Relaxed structures from a DFT study of these cases:
- N on Si's site with added H near the interface of Si3N4 on Si(001)
- N on Si's site near the interface of Si3N4 on Si(001)

They can include metastable forms and reference structures, such as a clean host or a free molecule. Learned potentials proposed many of the starting structures, and made any amorphous part.

A periodic cell (H19N73Si162, charge +2), relaxed in r2SCAN:
254
Lattice="11.5491 0 0 0 11.5491 0 0.5542 0.4135 28.1478" pbc="T T T"
N 6.859 3.523 0.026
N 11.402 5.024 0.092
Si 6.568 8.945 0.052
N 6.557 10.634 0.122
H 0.102 5.99 0.272
N 4.04 3.933 0.463
N 4.159 0.214 0.573
Si 9.717 0.45 0.802
Si 9.925 4.547 0.981
Si 9.725 8.46 0.972
Si 2.483 3.456 1.149
Si 5.643 3.79 1.216
Si 2.55 11.511 1.24
Si 2.82 7.712 1.334
Si 5.647 11.406 1.416
Si 5.217 7.821 1.553
Si 9.97 2.356 2.223
Si 2.128 5.652 2.352
Si 9.772 6.376 2.379
Si 5.891 5.795 2.518
Si 9.637 10.191 2.491
Si 5.996 1.906 2.582
Si 2.165 9.622 2.583
Si 2.27 1.795 2.708
Si 5.725 9.664 2.938
Si 8.042 2.139 3.733
Si 0.182 6.032 3.709
Si 0.202 2.125 3.794
Si 7.882 6.028 3.781
Si 0.098 9.854 3.781
Si 3.97 5.75 3.895
Si 7.836 9.822 3.968
Si 4.149 1.908 4.06
Si 3.844 9.709 4.227
Si 0.183 4.083 5.117
Si 7.936 4.054 5.126
Si 0.167 0.198 5.202
Si 7.902 0.246 5.239
Si 0.159 7.892 5.161
Si 4.049 3.903 5.306
Si 3.951 7.673 5.33
Si 7.867 7.855 5.261
Si 4.007 0.098 5.499
Si 9.833 4.027 6.531
Si 9.818 0.15 6.621
Si 2.064 4 6.566
Si 6.023 4 6.563
Si 2.015 7.812 6.622
Si 5.939 7.804 6.606
Si 9.812 7.811 6.602
Si 2.013 0.173 6.693
Si 6.016 0.157 6.691
Si 9.824 2.125 7.937
Si 2.04 2.124 7.989
Si 5.976 2.12 7.985
Si 2.049 5.894 7.967
Si 5.973 5.894 7.965
Si 9.821 5.881 7.996
Si 2.059 9.734 7.974
Si 5.977 9.721 7.976
Si 9.817 9.738 7.981
Si 4.005 2.116 9.297
Si 7.909 2.106 9.32
Si 4.009 5.92 9.276
Si 4.015 9.729 9.287
Si 11.702 2.122 9.371
Si 0.192 5.86 9.395
Si 7.867 5.875 9.355
Si 7.881 9.718 9.355
Si 11.732 9.713 9.384
Si 7.884 0.164 10.627
Si 11.722 0.158 10.65
Si 4.01 11.678 10.57
Si 3.987 4.044 10.673
Si 3.998 7.802 10.684
Si 7.898 7.778 10.732
Si 0.223 3.984 10.833
Si 7.87 3.978 10.774
Si 11.743 7.767 10.768
Si 5.918 0.185 11.918
Si 2.126 11.717 11.959
Si 9.798 11.661 11.978
Si 5.84 3.913 12.095
Si 9.809 4.033 12.124
Si 5.913 7.831 12.054
Si 9.807 7.766 12.12
Si 2.21 3.966 12.217
Si 2.135 7.775 12.15
Si 9.806 2.034 13.296
Si 2.063 9.816 13.312
Si 5.975 9.84 13.269
Si 5.576 1.961 13.442
Si 6.151 5.867 13.364
Si 9.795 9.747 13.352
Si 2.451 1.957 13.47
Si 9.829 5.905 13.6
Si 2.129 5.876 13.663
N 4.022 1.76 14.42
Si 7.728 1.997 14.509
Si 4.031 10.065 14.527
Si 0.3 1.998 14.585
H 5.058 5.636 14.663
Si 7.861 9.745 14.665
Si 11.703 9.785 14.706
Si 7.867 5.854 14.961
Si 11.751 5.923 15.028
Si 3.733 6.002 15.491
Si 3.992 0.546 15.814
Si 7.863 11.724 15.918
Si 4.083 8.322 15.982
Si 11.611 11.73 16.02
Si 7.82 3.723 16.056
Si 11.714 3.771 16.084
Si 7.75 7.903 16.155
Si 11.812 8.006 16.252
H 9.586 9.813 17.126
Si 1.976 0.326 17.333
Si 5.986 0.271 17.269
Si 9.67 0.685 17.294
Si 9.771 3.143 17.281
Si 9.721 8.328 17.32
Si 5.867 8.61 17.433
Si 2.326 8.752 17.381
Si 3.927 4.302 17.492
Si 6.173 3.26 17.687
Si 1.724 3.328 17.79
N 5.91 10.248 18.075
N 2.149 10.336 18.21
N 6.263 1.594 18.429
N 1.591 1.669 18.481
N 2.746 7.452 18.502
N 5.616 7.479 18.734
N 9.784 4.013 18.861
N 1.255 4.586 18.944
H 11.555 7.221 18.884
H 6.534 10.262 18.889
N 6.672 4.38 18.96
H 6.438 6.964 19.031
N 3.99 5.08 19.248
Si 4.152 6.908 19.377
N 11.148 9.917 19.406
Si 9.93 11.174 19.41
Si 1.329 7.376 19.511
Si 9.832 8.735 19.624
Si 8.233 4.089 19.689
Si 11.277 4.269 19.774
Si 1.264 10.206 19.754
Si 0.771 1.387 20.063
N 8.768 10.094 20.136
N 10.665 0.889 20.236
Si 6.421 1.69 20.204
Si 5.397 4.297 20.182
Si 2.369 4.921 20.275
H 10.038 1.652 20.47
N 1.664 8.778 20.49
N 7.822 2.633 20.607
N 5.103 2.715 20.678
N 0.507 2.956 20.654
N 1.71 6.381 20.8
H 4.028 10.332 20.839
N 1.601 11.565 20.797
N 9.295 7.769 20.98
H 6.151 8.715 20.986
N 8.389 5.059 21.105
N 4.12 7.144 21.129
N 10.94 5.08 21.282
N 5.993 0.567 21.481
Si 2.563 7.77 21.508
N 5.749 5.152 21.608
H 6.515 5.813 21.565
Si 8.361 9.229 21.611
Si 9.592 6.169 21.702
N 6.63 9.231 21.722
N 3.097 4.398 21.753
N 3.995 10.407 21.859
Si 8.311 3.587 22.003
Si 11.25 3.498 22.056
Si 4.896 1.797 22.151
Si 4.266 5.723 22.209
Si 2.661 11.484 22.227
N 3.181 1.591 22.337
Si 5.707 10.578 22.292
N 9.791 2.768 22.372
H 11.591 8.818 22.541
Si 2.515 3.115 22.815
H 11.032 11.567 22.801
N 11.312 7.978 23.038
N 2.419 8.097 23.094
N 0.836 3.052 23.207
N 8.973 9.54 23.236
N 9.299 6.423 23.427
N 8 3.808 23.705
N 5.452 2.032 23.802
Si 9.828 8.087 23.843
N 2.11 10.848 23.795
N 10.903 11.521 23.811
N 8.232 0.942 23.852
Si 9.114 2.409 23.906
N 4.225 5.956 23.901
Si 1.114 7.438 23.922
N 6.061 10.825 23.994
N 1.373 5.793 24.065
H 4.448 7.923 24.23
Si 9.239 11.081 24.186
N 3.108 3.542 24.338
Si 2.682 9.257 24.316
Si 6.599 0.88 24.445
H 0.611 5.283 24.509
Si 8.397 5.326 24.488
Si 2.831 5.207 24.745
N 4.316 8.828 24.671
Si 11.999 2.749 24.837
Si 0.81 11.544 24.775
N 7.048 6.303 24.879
Si 5.501 5.646 25.017
N 10.293 2.517 25.062
Si 4.476 2.796 25.061
N 1.418 8.438 25.313
Si 5.571 9.769 25.286
N 1.31 1.492 25.524
N 10.11 8.4 25.558
N 5.242 4.142 25.779
N 11.959 4.096 25.889
N 8.817 10.836 25.857
N 9.118 4.88 26.013
N 11.906 10.714 26.146
N 6.583 1.007 26.185
Si 10.319 3.726 26.249
N 3.933 1.736 26.307
N 6.99 8.839 26.279
Si 11.678 9.037 26.265
Si 6.774 7.077 26.444
Si 8.828 9.225 26.361
N 2.819 5.334 26.478
N 4.747 10.582 26.507
N 5.194 6.521 26.561
Si 2.315 1.717 26.942
Si 5.04 0.633 26.999
H 4.052 10.033 26.997
Si 8.007 11.937 27.036
Si 4.448 5.061 27.07
Si 1.421 4.576 27.16
H 10.286 3.247 27.627
Si 8.584 5.076 27.685
N 7.794 6.578 27.687
Si 12.006 11.073 27.828
N 9.042 1.326 27.902
N 2.062 3.181 27.936
H 2.995 8.306 28.049
N 11.612 9.243 28.028
N 2.044 11.882 27.994
H 7.758 2.97 28.124
H 8.387 7.305 28.077
N 8.849 8.997 28.068

A periodic cell (H19N73Si162, charge -1, net moment 1 μB), relaxed in r2SCAN:
254
Lattice="11.5491 0 0 0 11.5491 0 0.5542 0.4135 28.1478" pbc="T T T"
N 6.868 3.533 0.02
Si 6.566 8.951 0.041
N 11.404 5.029 0.087
N 6.558 10.639 0.112
H 0.127 5.985 0.284
N 4.049 3.933 0.456
N 4.167 0.228 0.567
Si 9.719 0.455 0.797
Si 9.925 4.565 0.978
Si 9.723 8.466 0.969
Si 2.491 3.46 1.142
Si 5.652 3.801 1.211
Si 2.559 11.52 1.234
Si 2.841 7.726 1.332
Si 5.658 11.418 1.409
Si 5.235 7.833 1.557
Si 9.982 2.37 2.216
Si 2.152 5.664 2.347
Si 9.788 6.392 2.382
Si 5.912 5.807 2.519
Si 9.652 10.202 2.487
Si 6.012 1.921 2.577
Si 2.192 9.639 2.579
Si 2.286 1.807 2.703
Si 5.747 9.683 2.934
Si 8.058 2.163 3.732
Si 0.214 6.055 3.701
Si 0.223 2.151 3.787
Si 7.902 6.052 3.792
Si 0.13 9.883 3.768
Si 3.992 5.771 3.897
Si 7.856 9.845 3.97
Si 4.167 1.931 4.056
Si 3.87 9.734 4.225
Si 0.223 4.11 5.115
Si 7.969 4.078 5.136
Si 0.217 7.924 5.142
Si 0.204 0.226 5.196
Si 7.932 0.272 5.239
Si 4.082 3.926 5.311
Si 3.986 7.701 5.33
Si 7.9 7.886 5.276
Si 4.04 0.124 5.498
Si 9.881 4.061 6.532
Si 9.859 0.183 6.61
Si 2.102 4.029 6.578
Si 6.055 4.032 6.575
Si 2.06 7.844 6.631
Si 5.964 7.838 6.622
Si 9.886 7.854 6.573
Si 2.05 0.203 6.699
Si 6.048 0.188 6.694
Si 9.887 2.152 7.93
Si 6.023 2.147 7.995
Si 2.091 2.152 8.004
Si 2.102 5.928 7.979
Si 6.007 5.927 7.983
Si 9.896 5.944 7.964
Si 2.115 9.769 7.987
Si 6.012 9.762 7.991
Si 9.898 9.774 7.958
Si 4.057 2.153 9.32
Si 7.978 2.151 9.304
Si 4.045 5.946 9.321
Si 7.953 5.963 9.305
Si 7.962 9.713 9.303
Si 4.054 9.784 9.332
Si 0.207 2.152 9.391
Si 0.244 5.906 9.401
Si 0.247 9.78 9.404
Si 8.019 11.698 10.535
Si 4.073 0.193 10.636
Si 0.308 0.219 10.724
Si 4.055 4.056 10.724
Si 7.982 4.081 10.685
Si 7.905 7.826 10.749
Si 4.041 7.85 10.716
Si 0.299 4.022 10.839
Si 0.219 7.829 10.764
Si 6.09 11.705 11.818
Si 6.023 4.114 11.99
Si 9.877 11.671 11.967
Si 2.245 0.307 12.136
Si 9.872 4.078 12.101
Si 2.143 7.847 12.139
Si 5.941 7.831 12.114
Si 9.828 7.784 12.114
Si 2.254 4.008 12.27
Si 6.148 2.083 13.097
Si 9.893 2.06 13.258
Si 5.983 9.89 13.277
Si 9.815 9.761 13.356
Si 2.102 9.868 13.35
Si 5.895 5.901 13.543
Si 9.818 5.924 13.604
Si 2.157 5.959 13.608
Si 2.353 2.125 13.776
H 4.995 2.008 14.014
Si 7.958 2.021 14.512
Si 11.754 2.021 14.637
Si 4.051 10.182 14.587
Si 7.87 9.748 14.668
Si 11.716 9.79 14.722
Si 7.807 5.853 14.918
Si 11.77 5.928 14.999
Si 4.022 5.888 15.088
N 3.386 2.134 15.284
Si 4.08 8.286 15.916
Si 7.82 11.73 15.905
Si 3.829 0.548 16.05
Si 11.583 11.722 16.047
Si 7.82 3.743 16.059
Si 11.668 3.796 16.117
Si 7.739 7.881 16.142
Si 11.824 7.984 16.248
Si 3.789 3.503 16.443
H 9.59 9.797 17.144
Si 9.624 0.686 17.301
Si 9.741 3.157 17.276
Si 9.712 8.306 17.298
Si 5.928 11.776 17.288
Si 5.834 8.562 17.413
Si 2.341 8.695 17.385
Si 1.926 11.783 17.421
Si 6.095 3.166 17.589
Si 1.738 3.281 17.756
N 5.926 10.194 18.075
N 2.082 10.247 18.273
N 6.259 1.532 18.44
N 1.532 1.619 18.509
N 2.743 7.441 18.538
N 5.613 7.431 18.726
H 6.387 6.785 18.845
H 6.604 10.199 18.845
N 9.761 4 18.87
N 6.593 4.305 18.898
N 1.291 4.523 18.948
H 11.553 7.188 18.904
N 3.981 5.097 19.404
Si 4.153 6.835 19.381
Si 9.881 11.158 19.413
Si 1.329 7.339 19.531
N 11.094 9.896 19.452
Si 8.173 4.063 19.644
Si 9.787 8.714 19.603
Si 11.286 4.244 19.755
Si 1.21 10.149 19.796
Si 0.716 1.354 20.071
Si 5.326 4.282 20.145
N 8.704 10.069 20.116
Si 6.387 1.674 20.189
Si 2.439 4.896 20.247
N 10.608 0.85 20.285
H 9.99 1.632 20.474
N 7.784 2.622 20.604
N 1.607 8.733 20.553
N 5.066 2.686 20.672
N 0.454 2.92 20.66
N 1.721 6.336 20.81
N 1.548 11.53 20.826
H 3.978 10.246 20.867
N 9.269 7.759 20.981
H 6.1 8.657 21.041
N 8.353 5.051 21.064
N 4.138 7.162 21.168
N 10.919 5.072 21.267
N 5.973 0.555 21.492
Si 2.563 7.721 21.519
N 5.751 5.077 21.63
H 6.495 5.761 21.565
Si 8.323 9.212 21.591
Si 9.561 6.148 21.665
N 6.595 9.208 21.741
N 3.064 4.372 21.797
N 3.967 10.393 21.879
Si 11.22 3.496 22.044
Si 8.265 3.592 21.977
Si 4.864 1.789 22.137
Si 4.267 5.694 22.19
Si 2.629 11.47 22.225
Si 5.68 10.57 22.283
N 3.15 1.571 22.361
N 9.753 2.785 22.371
H 11.585 8.748 22.456
Si 2.484 3.105 22.822
H 11.02 11.564 22.794
N 11.3 7.975 23.046
N 2.407 8.073 23.11
N 0.8 3.044 23.212
N 8.95 9.539 23.222
N 9.271 6.418 23.404
N 7.967 3.813 23.698
N 8.211 0.943 23.847
N 5.428 2.029 23.798
Si 9.807 8.085 23.816
N 2.09 10.834 23.808
N 10.885 11.522 23.805
Si 9.083 2.42 23.892
N 4.21 5.939 23.9
Si 1.096 7.429 23.926
N 6.039 10.822 23.994
N 1.346 5.785 24.089
H 4.434 7.923 24.227
Si 9.22 11.079 24.166
Si 2.663 9.242 24.311
Si 6.577 0.88 24.43
N 3.069 3.524 24.362
H 0.585 5.271 24.522
Si 8.378 5.329 24.466
Si 2.817 5.198 24.735
N 4.298 8.819 24.688
Si 11.971 2.739 24.835
Si 0.791 11.535 24.77
N 7.031 6.303 24.876
Si 5.485 5.638 25.005
N 10.261 2.515 25.059
Si 4.457 2.792 25.052
N 1.401 8.427 25.323
Si 5.553 9.769 25.28
N 1.283 1.483 25.53
N 10.093 8.393 25.544
N 5.232 4.134 25.776
N 8.806 10.834 25.845
N 11.938 4.075 25.905
N 9.108 4.893 25.998
N 11.884 10.71 26.145
N 6.577 1.009 26.177
Si 10.293 3.725 26.239
N 3.922 1.727 26.303
N 6.981 8.838 26.277
Si 11.661 9.031 26.257
Si 8.818 9.222 26.347
Si 6.761 7.075 26.435
N 2.811 5.329 26.477
N 4.747 10.579 26.517
N 5.185 6.515 26.56
Si 2.305 1.713 26.934
Si 5.039 0.635 26.993
H 4.039 10.038 26.996
Si 8.004 11.937 27.021
Si 4.441 5.056 27.061
Si 1.415 4.569 27.156
H 10.231 3.261 27.622
Si 8.587 5.09 27.673
N 7.785 6.584 27.679
Si 12.003 11.07 27.823
N 9.043 1.319 27.894
N 2.062 3.178 27.935
H 3.016 8.325 28.049
N 11.609 9.24 28.024
N 2.045 11.878 27.991
H 7.763 2.979 28.115
H 8.375 7.316 28.067
N 8.848 9.001 28.059

A periodic cell (H19N73Si162, charge -2), relaxed in r2SCAN:
254
Lattice="11.5491 0 0 0 11.5491 0 0.5542 0.4135 28.1478" pbc="T T T"
N 6.854 3.526 0.02
Si 6.564 8.941 0.05
N 11.391 5.023 0.085
N 6.548 10.63 0.115
H 0.126 5.967 0.316
N 4.036 3.925 0.462
N 4.151 0.207 0.567
Si 9.707 0.447 0.813
Si 9.915 4.547 0.982
Si 9.72 8.461 0.972
Si 2.476 3.454 1.152
Si 5.639 3.785 1.219
Si 2.541 11.507 1.24
Si 2.816 7.707 1.338
Si 5.639 11.399 1.417
Si 5.213 7.811 1.546
Si 9.961 2.356 2.231
Si 2.125 5.647 2.361
Si 9.767 6.375 2.381
Si 5.886 5.784 2.521
Si 9.631 10.189 2.494
Si 5.985 1.901 2.582
Si 2.156 9.618 2.584
Si 2.259 1.79 2.706
Si 5.715 9.655 2.932
Si 8.028 2.134 3.734
Si 0.176 6.017 3.718
Si 0.192 2.113 3.801
Si 7.875 6.016 3.781
Si 0.093 9.841 3.789
Si 3.966 5.741 3.901
Si 7.823 9.814 3.962
Si 4.136 1.901 4.062
Si 3.837 9.695 4.228
Si 7.928 4.044 5.137
Si 0.179 4.069 5.132
Si 0.158 0.186 5.213
Si 7.891 0.237 5.238
Si 0.158 7.877 5.171
Si 4.042 3.893 5.319
Si 3.942 7.661 5.345
Si 7.851 7.847 5.258
Si 4 0.084 5.5
Si 9.826 4.011 6.545
Si 9.802 0.135 6.625
Si 2.06 3.978 6.59
Si 6.015 3.988 6.583
Si 2.009 7.781 6.643
Si 5.932 7.786 6.623
Si 9.794 7.79 6.591
Si 2.009 0.149 6.706
Si 6.006 0.142 6.698
Si 9.812 2.105 7.949
Si 2.041 2.098 8.01
Si 5.97 2.099 8.001
Si 2.047 5.868 7.997
Si 5.964 5.878 7.991
Si 9.8 5.877 7.998
Si 2.056 9.708 7.987
Si 5.97 9.707 7.986
Si 9.794 9.714 7.964
Si 4.007 2.091 9.324
Si 7.902 2.096 9.345
Si 4.005 5.885 9.316
Si 4.011 9.698 9.306
Si 11.691 2.097 9.384
Si 11.714 5.837 9.398
Si 7.865 5.851 9.377
Si 7.878 9.681 9.365
Si 11.702 9.682 9.364
Si 4.014 11.644 10.593
Si 7.897 11.681 10.629
Si 11.702 11.665 10.645
Si 4.001 4.009 10.722
Si 4.007 7.781 10.716
Si 7.827 3.956 10.816
Si 11.754 3.961 10.844
Si 7.863 7.748 10.762
Si 11.717 7.755 10.761
Si 2.093 11.677 11.944
Si 5.947 11.691 11.914
Si 9.799 11.652 12.005
Si 9.79 4.002 12.139
Si 2.107 7.741 12.129
Si 5.908 7.729 12.12
Si 9.79 7.739 12.126
Si 2.181 3.922 12.216
Si 5.834 3.904 12.186
Si 9.804 2.017 13.348
Si 2.073 9.778 13.308
Si 5.97 9.789 13.257
Si 5.586 1.889 13.441
Si 9.796 9.724 13.365
Si 2.424 1.895 13.453
Si 5.857 5.825 13.603
Si 2.157 5.861 13.623
Si 9.792 5.882 13.613
N 4.012 1.523 14.279
Si 7.7 1.999 14.509
Si 4.044 9.997 14.54
Si 0.32 1.99 14.571
Si 7.854 9.727 14.673
Si 11.716 9.767 14.713
Si 7.799 5.827 14.942
Si 11.769 5.899 14.993
Si 4.008 5.95 15.165
H 3.924 3.135 15.603
Si 4.002 0.467 15.777
Si 4.106 8.224 15.948
Si 7.855 11.724 15.912
Si 11.642 11.73 16.012
Si 7.841 3.718 16.07
Si 11.749 3.759 16.081
Si 7.754 7.872 16.159
Si 11.851 7.97 16.246
Si 3.981 4.009 16.795
H 9.619 9.789 17.132
Si 9.803 3.146 17.247
Si 2.026 0.33 17.303
Si 5.968 0.269 17.254
Si 9.687 0.685 17.256
Si 9.743 8.3 17.298
Si 5.867 8.596 17.428
Si 2.377 8.726 17.373
Si 6.154 3.285 17.648
Si 1.822 3.385 17.744
N 5.904 10.241 18.069
N 2.178 10.33 18.199
N 6.235 1.596 18.425
N 1.665 1.693 18.455
N 2.796 7.489 18.552
N 9.82 4.017 18.846
N 5.664 7.503 18.779
H 6.436 6.852 18.893
H 11.594 7.238 18.919
H 6.564 10.249 18.854
N 6.663 4.39 18.958
N 1.337 4.595 18.958
Si 4.201 6.905 19.422
N 11.177 9.912 19.401
Si 9.961 11.171 19.358
N 4.037 5.172 19.466
Si 1.377 7.394 19.534
Si 8.242 4.091 19.643
Si 9.865 8.729 19.598
Si 11.338 4.277 19.744
Si 1.296 10.208 19.732
Si 0.813 1.403 20.005
N 8.801 10.095 20.116
N 10.704 0.889 20.184
Si 6.413 1.717 20.176
Si 5.393 4.355 20.196
H 10.077 1.674 20.327
Si 2.474 4.962 20.269
N 1.68 8.806 20.528
N 7.839 2.631 20.579
N 0.517 2.948 20.636
N 5.125 2.753 20.702
N 1.753 6.403 20.827
N 1.626 11.58 20.776
H 4.012 10.28 20.86
N 9.323 7.775 20.977
H 6.168 8.732 20.97
N 8.41 5.058 21.074
N 4.176 7.223 21.206
N 10.965 5.082 21.268
N 5.998 0.592 21.482
Si 2.599 7.789 21.524
H 6.53 5.831 21.639
Si 8.38 9.239 21.575
N 5.792 5.141 21.689
Si 9.608 6.162 21.672
N 6.648 9.257 21.702
N 3.088 4.419 21.814
N 4.002 10.42 21.873
Si 11.26 3.492 22.023
Si 8.317 3.59 21.963
Si 4.904 1.826 22.142
Si 4.288 5.745 22.216
Si 2.666 11.504 22.209
Si 5.718 10.6 22.269
N 3.189 1.605 22.352
N 9.797 2.772 22.359
H 11.596 8.775 22.475
Si 2.515 3.134 22.821
H 11.029 11.579 22.792
N 11.315 7.987 23.047
N 2.413 8.111 23.113
N 0.831 3.054 23.203
N 8.972 9.548 23.223
N 9.293 6.426 23.41
N 8.006 3.811 23.681
N 5.45 2.044 23.811
Si 9.822 8.093 23.822
N 2.107 10.864 23.794
N 10.897 11.528 23.803
N 8.23 0.95 23.851
Si 9.117 2.419 23.881
N 4.215 5.967 23.926
Si 1.114 7.451 23.928
N 6.064 10.833 23.986
N 1.361 5.808 24.096
H 4.436 7.933 24.228
Si 9.233 11.084 24.172
Si 2.677 9.274 24.313
Si 6.596 0.891 24.439
N 3.086 3.542 24.368
H 0.595 5.297 24.524
Si 8.394 5.326 24.464
Si 2.826 5.215 24.749
N 4.311 8.834 24.68
Si 11.996 2.756 24.826
Si 0.804 11.551 24.767
N 7.043 6.297 24.877
Si 5.494 5.643 25.018
N 10.289 2.518 25.05
Si 4.467 2.799 25.062
N 1.415 8.454 25.324
Si 5.571 9.776 25.271
N 1.299 1.496 25.525
N 10.103 8.401 25.547
N 5.239 4.14 25.788
N 8.81 10.836 25.847
N 11.95 4.091 25.895
N 9.11 4.877 25.999
N 11.887 10.726 26.14
N 6.581 1.01 26.184
Si 10.309 3.722 26.238
N 3.929 1.731 26.307
N 6.989 8.837 26.266
Si 11.667 9.047 26.258
Si 6.775 7.076 26.437
Si 8.822 9.224 26.35
N 2.815 5.34 26.49
N 4.753 10.583 26.501
N 5.199 6.517 26.571
Si 2.309 1.716 26.937
Si 5.039 0.632 26.997
H 4.061 10.029 26.988
Si 8.002 11.932 27.031
Si 4.444 5.06 27.074
Si 1.417 4.574 27.16
H 10.259 3.239 27.615
Si 8.584 5.074 27.675
N 7.802 6.579 27.675
Si 11.994 11.08 27.825
N 9.039 1.317 27.898
N 2.058 3.177 27.93
N 11.602 9.25 28.021
N 2.038 11.88 27.985
H 7.75 2.972 28.116
H 8.391 7.306 28.07
H 2.986 8.302 28.054
N 8.846 8.999 28.058
